1. N-doped amorphous In-Zn-O (one N_O, In:Zn = 1:2): HISS (remark: a learned potential made the glass; not checked against measurements, and a related check on crystals missed; a single hole may be bound too weakly) SD of the (+1/0) CTL over sites 0.42 eV, SD of the (0/-1) CTL over sites 0.38 eV, standard deviation σ of the site-resolved (+1/0) charge-state transition levels referenced to the valence-band maximum 0.43 eV, standard deviation σ of the site-resolved (0/-1) charge-state transition levels referenced to the valence-band maximum 0.42 eV
2. thermal ALD of RhAl on Al/Rh-terminated RhAl(110) from RhCl3, then AlCl3, then H2, doses: 10 Pa for 2 s then 100 Pa for 10 s then 100 Pa for 10 s, with 5 s purges: a mean-field microkinetic model on rev-vdW-DF2 (worse than guessing on published processes) (remark: this model missed its lab check; growth from the precursor alone may be false; saturation is unsure, as dense layers rebuild the surface; no growth of RhAl; that may be false, as this functional puts deposition too far uphill; not yet steady; growth may be false, as a reactant would probably just condense) net Al loading per cycle at T = 100 °C 0.00 atoms/nm², net Rh loading per cycle at T = 100 °C 0.047 atoms/nm²